octafluorocyclobutane adsorbed on α-cristobalite SiO2(101) with 4.9 single silanols per nm², associative (non-dissociative) adsorption at 0.61 nm⁻² / r2SCAN+rVV10 / E_def(surface) 0.01 eV / deformation energy of the adsorbate 0.01 eV / interaction energy between the distorted adsorbate and distorted surface -0.47 eV / E_ads,nl (nonlocal dispersion part of the adsorption energy) -0.29 eV
a-InGaZnO4 (low density, 5.53 g/cc), O atom (bonded to 1 In, 1 Ga and 2 Zn; 3.24 Å from the defect) at interstitial H (charge -1; as H on metal; nearest metals Ga at 1.6 Å, Zn at 2.0 Å, Ga at 2.6 Å, Zn at 3.1 Å and In at 3.2 Å) / LAK on r2SCAN geometries (remark: such values missed their lab check; a learned potential made the glass; usually not the lowest form at this charge) / ¹⁷O NMR quadrupolar coupling parameter C_Q 1.73 MHz
dissociation of adsorbed HI into adsorbed H and I on Mo(110) with 10.7 preadsorbed O atoms per nm², 1.12 nm² surface supercell / optB88-vdW//rev-vdW-DF2 (remark: the same calculation in rev-vdW-DF2 missed its lab check on clean surfaces' barriers; the layer rearranges into a lower form than its reference; the layer has a lower arrangement that the search missed; the saddle is mainly another motion than the bond's breaking) / transition-state energy relative to the separately adsorbed products 2.00 eV
otherwise Cl-covered Si(001)-2×1, reaction NH3(g) → NH2* + H* (dissociative adsorption) at the two atoms of one dimer (bare Si and bare Si), 2.36 nm² cell / rev-vdW-DF2//r2SCAN+rVV10 (remark: r2SCAN+rVV10 missed its lab check on barriers) / E_a (from the adsorbed state) 1.06 eV / TS energy relative to isolated reactants -0.82 eV / barrier ΔE‡ to the back reaction 1.57 eV
monoclinic hafnium oxide (P21/c, No. 14), silicon–nitrogen defect pair (SiHf–NO), charge +2, spin 1/2, on the O site with 3 Hf at a mean 2.08 Å, about C1 symmetry, nucleus: O with 3 Hf at 2.04 to 2.13 Å, 2.66 Å from the atom with the most spin / HSE06 / isotropic hyperfine interaction with the oxygen-17 nucleus -2.90 MHz / anisotropic ¹⁷O hyperfine coupling constant b (A∥ = a + 2b) -1.99 MHz / ¹⁷O nuclear quadrupole coupling e²Qq/h 1.05 MHz / η_EFG 0.83 / ∫(ρ↑ − ρ↓) dV over the atom's Voronoi cell 0.010 electrons / integrated p spin density inside the atomic PAW sphere 0.008 electrons